Simulation summary

rhenium tetrafluoride (ReF₄) (I4/mmm), temperature: 300; Boltzmann equation in r2SCAN+rVV10 (remark: without scattering by spins); average lattice thermal conductivity at 300 K (r2SCAN, dispersion-corrected for layered and chain structures) 7.70 W m-1 K-1; smallest principal value of the lattice thermal conductivity tensor at 300 K from the Boltzmann transport equation with r²SCAN 2.77 W m-1 K-1; ratio of maximum to minimum directional lattice thermal conductivity at 300 K from the Boltzmann transport equation with the r2SCAN functional 3.65